First-principles data

We ran DFT (PBE) on orthorhombic GdBO3 (Pnma, #62) and found that its formation enthalpy is -3.02 eV/atom. We ran PBE with spin-orbit coupling in second variation on tetragonal Co3Pt (I4/mmm, #139) and found that its magnetocrystalline anisotropy energy density K calculated with PBE is -1.08 MJ/m³ and its GGA-PBE orbital moment μ_L of the atom with the largest local moment is 0.074 Bohr magnetons.